Calculated properties

r²SCAN run on Sr3CoC3N3 (No. 176), at 300 kelvin finished: lattice contribution to the thermal conductivity = 2.8 W/(m·K), k_L (no isotope scattering) = 2.8 W/(m·K), polycrystalline lattice thermal conductivity (100 nm grain size) = 2.1 W/(m·K), thermal diffusivity due to phonons = 1.6 mm²/s, anharmonic phonon line width in % of frequency (heat-capacity-weighted average) = 1.9
r²SCAN run on IrNi3Y2Ge4 (No. 115), Mössbauer hyperfine parameters of 193Ir finished: quadrupole splitting ΔE_Q of Ir = -1.27 mm/s, V_zz(Ir) = -8.21 ×10²¹ V/m², Ir quadrupolar asymmetry parameter η_Q = 0.00
r2SCAN with spin–orbit coupling run on CrAlCu2O4 (No. 164) finished: orbital moment μ_L of Cr with magnetisation parallel to [243] = -0.021 Bohr magnetons, Cr orbital moment for magnetization along [0.50 1 −0.07] = -0.021 Bohr magnetons
r2SCAN+rVV10 with HSE06 band edges run on BaTiO3(100) [P4mm]/BaCu2O2(001) [I41/amd] finished: VBO (BaTiO3 relative to BaCu2O2) = -0.98 eV, CBO (BaTiO3 relative to BaCu2O2) = -0.28 eV
r²SCAN run on Pt2BaGe (No. 59) finished: V_zz(Pt) = 30.5 ×10²¹ V/m², Pt quadrupolar asymmetry parameter η_Q = 0.15
r2SCAN with spin–orbit coupling run on CoNbAs (No. 62) finished: MAE per unit volume = 0.55 MJ/m³, MCA energy = 0.14 meV per magnetic atom, μ₀H_K = 6.0 T, hardness parameter κ = 3.64, theoretical maximum energy product = 10 kJ/m³
r²SCAN run on Au3Pd4V2 (No. 12) finished: E_hull = 41 meV per atom
r²SCAN run on NpHgLiO5 (No. 15) finished: V_zz(Hg) = -60.4 ×10²¹ V/m², Hg quadrupolar asymmetry parameter η_Q = 0.29
r²SCAN run on Sc4Cu2AuAl (R-3m), 197Au Mössbauer spectrum finished: quadrupole splitting ΔE_Q of Au = 0.21 mm/s, V_zz(Au) = 2.01 ×10²¹ V/m², Au quadrupolar asymmetry parameter η_Q = 0.00
r²SCAN run on CuPtIrMg3Y3 (No. 174) finished: V_zz(Ir) = 20.9 ×10²¹ V/m², Ir quadrupolar asymmetry parameter η_Q = 0.00, absolute value of eQV_zz/h at the iridium nucleus = 412 MHz, highest nuclear quadrupole resonance frequency of iridium = 206 MHz, V_zz(Pt) = 17.1 ×10²¹ V/m², Pt quadrupolar asymmetry parameter η_Q = 0.00
r²SCAN run on RuTaP (No. 62) finished: energy of the lowest plasmon mode = 22.46 eV, energy width ΔE of the hyperbolic window = 0.00 eV
HSE06 run on CdLi6F12 (No. 148) finished: calculated band gap = 0.32 eV